SnSiO4 [I41md] by PET-OMAD-S (machine-learned potential) (remark: doubtful: the cell and its end members may not have kept one structure) → SnO2–SiO2 mixing energy (P42/mnm endmembers as reference) 125 meV/atom